Computed values

| Formula | Space group | System | Method | Remark | Result |
|---|---|---|---|---|---|
| F⁻-induced Sn–O bond scission in the SnO<sub>2</sub> model cluster Sn(OH)<sub>3</sub>-OSn(OH)<sub>3</sub> in water | - | 3 extra explicit H2O, [etchant] = 1 M, incoming ligand coordinates to the metal first | r2SCAN-D4/SMD//B3LYP-D4 | this method missed its lab check; the change with temperature is unreliable; the metal has fewer neighbors than in many solids, so may react far more easily than its film; the metal may hold too few waters; ωB97M-V's barriers on metals are below measured ones; forms with a further bridge, which can be much lower, were left out | log₁₀(k<sub>TST</sub>/s⁻¹) per bond (80 °C, [etchant] = 1 M) 5.5 |
| 4H-SiC | - | Pt dopant on a Si site, 4H polytype, charge +1, spin 1/2, on the hexagonal site of Si, about Cs symmetry, nucleus: Si with 4 C at 1.86 to 1.88 Å, 3.15 Å from the atom with the most spin | hybrid DFT (HSE06) | the isotropic part lacks core polarization | ²⁹Si HFC A<sub>xx</sub> (principal value of smallest magnitude) 11.3 MHz; middle principal silicon-29 HFC value by magnitude 13.5 MHz; ²⁹Si principal hyperfine coupling constant of largest magnitude 13.9 MHz |
| OH-terminated α-cristobalite SiO<sub>2</sub>(101) with 4.9 OH nm⁻² as single silanols | - | reaction O-InMe2* + MeOH → O-InMe(OMe)* + CH4 (co-reactant's ligand exchange; following O-H* + InMe3 → O-InMe2* + CH4; the grafted In is bonded to one O and one OH of the surface), lateral cell size 1.63 nm² | HSE06-D3(BJ)//r2SCAN+rVV10 with a ωB97M-V cluster correction | r2SCAN+rVV10 missed its lab check on barriers | E(TS) − E(adsorbed reactants) 1.27 eV; TS energy relative to isolated reactants 0.42 eV; activation barrier for the reverse reaction, starting from the adsorbed products 1.44 eV |
| bixbyite In2O3 | Ia-3 | Cr on In's site, charge +2, spin 1/2, on the In site with 6 O at a mean 2.19 Å, about C2 symmetry, nucleus: O with 1 Cr at 1.73 Å and 2 In at 2.38 to 2.49 Å, 1.73 Å from the atom with the most spin, mean of 2 alike | hybrid DFT (HSE06) | - | ¹⁷O principal hyperfine coupling constant (smallest in magnitude) 8.48 MHz; principal component of A(¹⁷O) with the second-largest magnitude -8.79 MHz; ¹⁷O principal hyperfine coupling constant (largest in magnitude) 23.4 MHz; core contribution to the ¹⁷O Fermi contact term -14.5 MHz |
| clean Cu(111) + 13.7 O/nm² | - | recoil ejection of Cu from the surface, outward normal recoil of Cu (4 Cu-Cu, 2 Cu-O surface bonds, depth 0.93 Å below the top atom), cell area 0.66 nm², 0 K | DFT (r2SCAN) | this method missed its lab check on differences between elements' cohesive energies | ΔE for removal of neutral Cu to infinity (all atoms frozen) 4.88 eV |
| Cl-decorated V_S near the interface between amorphous Al<sub>2</sub>O<sub>3</sub> and monolayer MoS<sub>2</sub> | - | 1.5 Å inside the MoS<sub>2</sub> monolayer, measured from interface 1 | TASK | one site in one model; one charge is only metastable; the same calculation in HSE06 missed its lab check | thermodynamic charge transition level ε(0/-1) relative to the valence band maximum of monolayer MoS<sub>2</sub> 1.83 eV |
| Ge–Si bond cleavage in GeH<sub>2</sub>(OH)-SiH<sub>3</sub> (a cluster model of SiGe) by NH<sub>2</sub>O⁻ in aqueous solution | - | plus 3 explicit H2O, etchant conc. 1 M, proceeding associatively | ωB97M-V/SMD//B3LYP-D4 | this method missed its lab check | G(reactant complex) − G(separated reactants) at 25 °C 10.2 kJ mol⁻¹; Gibbs free energy difference ΔG at 25 °C of transition state 1 (Ge-O formation accompanied by H transfer) with respect to the sum of the isolated reactants 21.7 kJ mol⁻¹; ΔG for forming the first intermediate, an adduct, from the separate reactants at 25 °C 5.4 kJ mol⁻¹; ΔG of TS2 vs. separated reactants (Ge–Si cleavage, 25 °C) 80.1 kJ mol⁻¹; Gibbs free energy of the second intermediate (bond cleaved, new group on the central atom) relative to the separated reactants at 25 °C 68.9 kJ mol⁻¹; G<sub>rel</sub> of the 3rd TS (H transfer, T = 25 °C, zero at separated reactants) 81.1 kJ mol⁻¹ |
| amorphous In-Zn-O with In:Zn = 1:5 | - | O atom (bonded to 4 Zn; 3.83 Å from the defect) at interstitial H (charge +1; as a hydroxyl; nearest metals Zn at 2.2 Å, Zn at 2.4 Å, Zn at 2.4 Å, Zn at 2.7 Å and In at 2.7 Å) | HSE06 on r2SCAN geometries | such values missed their lab check; a learned potential made the glass; includes a lasting rearrangement of the glass; the sign means little, as η is near 1 | C_Q (e²qQ/h) of ¹⁷O 3.09 MHz |
| Si→Ru substitution at the coincident-site-lattice interface of C54 TiSi<sub>2</sub>(001) and TiN(111) with Ti termination | - | 1 solute per 1.38 nm², 7:19 surface-cell coincidence, twist 4.2°, TiN strain -3.1% and -3.6%, axes set so that a < b < c | RPBE | the same calculation in r2SCAN missed its lab check; an idealized interface, with no sites tried inside the TiN; may depend strongly on the coverage; the host has moments that may be an artifact; the interface was relaxed in a higher electronic state; the conductor would break within itself first | Rice-Wang embrittlement energy per solute atom, signed negative for embrittlers and positive for cohesion enhancers, solute ending up on the TiN fracture surface 1.23 eV |
| the reaction AlI3* → AlI2* + I* on Al-terminated Al3Ti(110) precovered with 8.6 Br per nm² | - | 1.4 nm² cell | harmonic transition-state theory on optB88-vdW//rev-vdW-DF2 | the same calculation in rev-vdW-DF2 missed its lab check on clean surfaces' barriers; the layer has a lower arrangement that the search missed; the surface itself rearranges; counts from the reactant's rearranged layer; the top may be too high, as its layer is in a higher form than the reactant's; may include a further rebuilding of the surface; may be too fast, as any rise to the separated fragments isn't counted | decadic logarithm of the reactive sticking coefficient at 300 °C in the absence of blocking by the layer -12.0 |
| β-Si<sub>3</sub>N<sub>4</sub>(0001) with surface group densities of 6.0 nm⁻² for NH<sub>2</sub> and 6.0 nm⁻² for NH | - | etch step (*N)2(*NH)Si(OH) + H2O(g) + NH3(g) → (*N)(*NH)Si(OH)2 + *NH + NH3(g) (H2O breaking the Si-N back bond (to *N), with NH3 as the proton's relay), 1.50 nm² slab model | rev-vdW-DF2//r2SCAN+rVV10 | not checked against measurements | total adsorption energy of the two co-adsorbed reactants (negative for exothermic adsorption) -0.91 eV; E<sub>rxn</sub> (non-interacting products minus non-interacting reactants) 1.03 eV; overall reaction energy at the best site identified (reactants and products both separated) 0.14 eV; reaction energy before product desorption (relative to isolated reactants) 0.75 eV |
| C-for-O substitution in the TiN(001)/a-ZrO<sub>2</sub>/TiN(001) stack (excess O: 5.2 nm⁻²) | - | 1.0 Å from the outermost electrode layer at interface 1, site with 1 Ti + 2 Zr nearest neighbours, areal density 8.6×10¹³ cm⁻² | hybrid DFT (HSE06) | one site in one model; the defect moves or rebonds away from this site; includes another atom's leaving its site | change in the electrode's Bader electron count caused by the defect 0.21; Bader charge of the C atom -0.60 e |
| the reaction MoH* + H* → Mo* + H2* on Mo/Si-terminated tetragonal MoSi2(110) | - | - | harmonic transition-state theory on RPBE//rev-vdW-DF2 | - | log₁₀(k<sub>1</sub>/s⁻¹), forward step, per site with θ = 1 for each adsorbed reactant, T = 200 °C 9.4; log₁₀(k<sub>1</sub>/s⁻¹), forward step, per site with θ = 1 for each adsorbed reactant, T = 300 °C 10.0; log₁₀(k<sub>1</sub>/s⁻¹), forward step, per site with θ = 1 for each adsorbed reactant, T = 400 °C 10.4; log10 of the site-normalized backward rate constant in s⁻¹ at unit coverages, 300 °C 11.6 |
| gas-phase reaction Hf(CH3O)3Cp + SiH(NH2)3 → HfH(CH3O)3 + Si(NH2)3(cyclo[CHCHCHCHCH]) | - | second reactant: a molecular model of a hydride on nitride; surface modeled: silicon nitride | ωB97X-D3(BJ) | - | change in entropy from reactants to products at 298 K and 1 bar 21.7 J/(mol K) |
| a-SiO<sub>2</sub>/a-InGaZnO<sub>4</sub> stack (model 2) | - | Ga atom (bonded to 3 O at 1.78 to 1.83 Å and 1 Cl at 2.26 Å; bonded to the added Cl; 6.3 Å into the amorphous InGaZnO4 from the interface) at an O vacancy with added Cl (charge +1; 6.4 Å into the amorphous InGaZnO4 from the interface) in a stack | PBEsol ΔSCF on HSE06 geometries | atoms' shifts narrowly missed their lab check; one small model of the interface; includes a wider rearrangement of the stack | defect-induced shift in the Ga 2p binding energy of the same atom 0.24 eV; initial-state part of the defect-induced Ga 2p BE shift (same atom, with vs. without the defect) 0.39 eV; final-state (screening) contribution to the Ga 2p binding energy shift relative to the same atom in the defect-free structure -0.15 eV |
| SnO<sub>2</sub>:I (P42/mnm, 2.08% of the O sublattice, [I] = 1.1×10²¹ cm⁻³) | - | supercell with periodic neutral dopants, lattice constants from r2SCAN for the undoped host, m site, no spin-orbit | TASK on r2SCAN geometries | not checked against measurements; another form is close in energy, and other methods may prefer it | rms electron–impurity matrix element times supercell volume at momentum transfer 0.65 Å⁻¹, 1.50 eV from the band edge 120 eV Å³ |